{"compound": "O", "space_group": "P42/mnm", "method": "HSE06+D3(BJ)", "theoretical bandgap [eV]": 4.23}
{"compound": "Ag3 F7 Ti1", "space_group": "Cm", "method": "DFT-HSE06", "theoretical bandgap [eV]": 2.92}
{"compound": "C1 Nb3 Si1", "space_group": "Cmcm", "method": "DFT-r2SCAN", "theoretical bandgap [eV]": 0.00}
{"compound": "PbSnSe2", "space_group": "Amm2", "method": "MN15", "theoretical bandgap [eV]": 2.08}